Simulation summary

| crystal | symmetry | method | ΔHf [eV atom⁻¹] |
|---|---|---|---|
| intermetallic La2Cu | I4/mmm | r²SCAN | -0.08 |
| gadolinium ruthenium rhodium germanide (GdRuRhGe2) | I-4m2 | r²SCAN | -0.84 |
| intermetallic ThAgSn | P6_3/mmc | r²SCAN | -0.46 |
| intermetallic Ca2YIn2 | P4/mbm | r²SCAN | -0.44 |
| rubidium lithium plutonium chloride (Rb2LiPuCl6) | Fm-3m | r2SCAN+U | -2.31 |
| rubidium silver gold phosphide (Rb4AgAuP2) | C2/m | r2SCAN+rVV10 | -0.49 |
| CGa2Mn6N | Fm-3m | r²SCAN | -0.31 |
| cesium strontium calcium fluoride (Cs3Sr2CaF9) | P-3m1 | r²SCAN | -3.69 |